Computed values

formula	symmetry	case	theory	remark	ω_max(Γ) [cm^-1]
wurtzite aluminum phosphide	-	+1.6% biaxial strain in the (0001) plane	r2SCAN	without LO-TO splitting	425
AgPd₂Hf	I4/mmm	-	PBEsol	without LO-TO splitting	182